First-principles data

crystal	symmetry	system	method	remark	result	lab value
RbBi2Br7	P-1	(110) surface, 12.7 Å film	HSE06 hybrid DFT	-	calculated band gap 3.17 eV	-
NaCl-type uranium antimonide	-	-	PBEsol+SOC	-	density of states within about 0.2 eV of the Fermi level 3.254 states/eV per atom; largest spin moment on one atom 1.942 μB; largest orbital moment on one atom, in size 3.131 μB	ordered moment = 2.82 μB (for U, antiferromagnetic)
HfTiMn2Cu8Ga4	I4/mmm	-	r2SCAN meta-GGA	-	density 8.637 g/cm³; mean distance to the nearest neighbour 2.572 Å; lattice constant a 6.000 Å; lattice constant c 12.00 Å; mean distance from Ti to its 14 nearest neighbours 2.766 Å; mean distance from Hf to its 14 nearest neighbours 2.806 Å	-
TiV₇	R-3m	Mo dopant on a Ti site (Mo_Ti), 1 out of 4	r2SCAN meta-GGA	-	density of states within about 0.4 eV of the Fermi level 1.521 states/eV per atom	-
Cu4Zn5	I4/mmm	(110) surface, 11.2 Å film	DFT (PBEsol)	doubtful	density of states within about 0.2 eV of the Fermi level 0.248 states/eV per atom	-
Ga5N2PAs2	R3m	Si substituting for As (site 2 of 2), 1 in 8	mBEEF	doubtful: it includes the strain energy of another functional's geometry	substitution energy 1.24 eV	-
1T-niobium diselenide	P-3m1	Ni dopant on a Nb site (NiNb), 25% Ni doping	rev-vdW-DF2	-	density of states within about 0.4 eV of the Fermi level 0.581 states/eV per atom	-
Al2B5N7	R3m	-	HSE06 hybrid DFT	-	calculated widest gap near the Fermi level 4.302 eV; calculated gap between filled and empty levels 4.302 eV	-
Zn4SSe3	Amm2	-	HSE06 hybrid DFT	-	lattice constant a 3.983 Å; lattice constant b 7.967 Å; lattice constant c 11.26 Å	-
Ba₂LaAg₆	-	(10-10) slab, ~7 Å thick ({11-20} of the parent hexagonal lattice), outermost Ag replaced by Cd	DFT (PBEsol)	-	mean distance to the nearest neighbour 2.966 Å; height between the outermost atoms 4.894 Å; distance from a replaced site to the nearest atom of the rest of the film 2.815 Å	-
Hf4Mo3	C2/m	-	DFT (PBEsol)	-	volume 18.2 Å³ per atom	-
Zr3Ir2RhGa3	P-62m	-	DFT (PBEsol)	-	bulk modulus 177 GPa	-
aluminum antimonide (AlSb)	P4₂/mnm	(100) face, 7.5 Å thick	HSE06 hybrid DFT	-	calculated band gap 0.45 eV	bulk AlSb (phase not stated): band gap = 1.6 eV (indirect, conduction minimum near X)
CaNb₆Sn₆	P6/mmm	Cd dopant on a Sn site (CdSn) (site 1 of 3), 1 out of 12	TM	-	density of states within about 0.4 eV of the Fermi level 0.621 states/eV per atom	-
Zr5AgIn4	P4/mmm	(101) surface, 9.2 Å film	DFT (PBEsol)	-	surface energy 1.75 J/m²	-
ordered YAs₀.₂₅Sb₀.₇₅	Cmmm	Sn dopant on an As site (SnAs), 1 out of 4	r2SCAN meta-GGA	-	density of states within about 0.4 eV of the Fermi level 0.181 states/eV per atom	-
ordered Mg₀.₅Zn₀.₅Se(110)	I-42d	4.1 Å thick	DFT (PBEsol)	-	electron affinity 3.40 eV	-
Co2Ni2Si3Ge5	Cm	neutral Ge vacancy (next to 2 Co, 2 Ge, 2 Ni and 5 Si), 36-atom cell	BEEF-vdW	-	density of states within about 0.4 eV of the Fermi level 0.339 states/eV per atom	-
Zr2Rh2Au	P4/mbm	(100) surface, 3.7 Å film	rev-vdW-DF2	-	calculated band gap 0.00 eV	-
Ba₂PdCuN	P4/mmm	Cl dopant on a N site (ClN), 1 out of 6	r2SCAN meta-GGA	-	density of states within about 0.4 eV of the Fermi level 0.264 states/eV per atom	-
Ag₂CuSnTe₄(100)	I-42m	15.3 Å thick	HISS	-	density of states within about 0.2 eV of the Fermi level 0.286 states/eV per atom	-
HfZr2Ti2N5	Immm	-	r2SCAN meta-GGA	-	lattice constant a 3.145 Å; lattice constant b 4.460 Å; lattice constant c 15.73 Å	-
AlB2-type zirconium diboride	-	Ga dopant on a Zr site (GaZr), 1 out of 8	HISS	-	density of states within about 0.4 eV of the Fermi level 0.075 states/eV per atom	-
MoOBrCl₃	P1	-	DFT-LDA	doubtful: it includes the strain energy of another functional's geometry	energy of mixing from MoOBr4 and MoOCl4 in the I4 structure 2.599 meV/atom	-